formula & space group & system & functional & result \\
\hline
gallium(III) nitride & - & (Sn$_{\mathrm{Ga}}$–V$_{\mathrm{N}}$) defect complex, charge +1, spin 1/2, about C1 symmetry, nucleus: Ga with 3 N at 1.92 to 1.94 Å, 3.4 Å from the atom with the most spin & HSE06 & quadrupole coupling eQVzz/h of ⁶⁹Ga 50.4 MHz; field-gradient asymmetry η 0.19; net spin on the atom (in its Voronoi cell) 0.128 electrons; net s spin on the atom (in its PAW sphere) 0.022 electrons; net p spin on the atom (in its PAW sphere) 0.041 electrons; net d spin on the atom (in its PAW sphere) 0.010 electrons \\
β-gallium(III) oxide & - & (Li$_{\mathrm{Ga}}$–Li$_{\mathrm{Ga}}$) defect complex, charge -1, spin 1/2, on the Ga site with 4 O at a mean 1.84 Å and the Ga site with 4 O at a mean 1.84 Å, about C2 symmetry, nucleus: Ga with 6 O at 1.94 to 2.10 Å, 1.94 Å from the atom with the most spin, mean of 2 alike & PBEsol on HSE06 geometries & quadrupole coupling eQVzz/h of ⁶⁹Ga 13.6 MHz; net spin on the atom (in its Voronoi cell) -0.002 electrons \\
InGaZnO4 & P2/m & interstitial N, Ga and Zn ordered in rows, charge 0, spin 1/2, about Cs symmetry, nucleus: Ga with 1 N at 1.91 Å and 4 O at 1.93 to 1.94 Å, 1.91 Å from the atom with the most spin & HSE06 & quadrupole coupling eQVzz/h of ⁶⁹Ga -34.9 MHz; field-gradient asymmetry η 0.13; net spin on the atom (in its Voronoi cell) 0.001 electrons; net s spin on the atom (in its PAW sphere) -0.006 electrons; net p spin on the atom (in its PAW sphere) -0.005 electrons; net d spin on the atom (in its PAW sphere) 0.005 electrons \\